Computed values

Within r2SCAN meta-GGA, the V_Ca (q = 0) defect in Ca3YAu4 (#229) (32-atom supercell, referenced to the pure elements) is found to have an E_form of 2.19 eV. Within r2SCAN+rVV10, the Ni_Cu defect in SrAu2Cu (#166) (1-in-8 replacement) is found to have a N(E) within ~0.4 eV of E_F of 0.331 states/eV per atom. Within DFT (PBEsol), Pb3STeSe (#12) is found to have a ΔH_f of -0.47 eV per atom. SrCa8Bi6 (#148) was studied in DFT (PBEsol), where its ΔH_f equals -0.88 eV per atom. Within DFT (PBEsol), a thin film exposing the (010) face of ScAlO3 (scandium orthoaluminate) (approximately 8 Å thick, indexed in the unit cell of the ordered structure) is found to have a unit cell dimension a of 5.155 Å, a lattice parameter b of 7.438 Å, an average nearest-neighbour interatomic distance of 1.825 Å and a distance between the outermost atomic planes of 6.601 Å. CoNi3Cu3 (#44) was studied in DFT (PBEsol), where its V/N equals 10.8 A^3/atom. Within r2SCAN meta-GGA, a neutral As-on-In antisite (site 1 of 3) in In3Al3P5As (P1) (24-atom cell, from the pure elements) is found to have an E_form of 2.26 eV. Within r2SCAN+rVV10, the Pb_Al defect (site 3 of 3) in ZnAl6SnN8 (#111) (1-in-12 replacement) (remark: doubtful: the moment doesn't fit the electron count, so bands are partly filled on this k-mesh) is found to have a total spin moment per cell of 0.778 Bohr magnetons and a highest spin moment of any atom of 0.130 Bohr magnetons.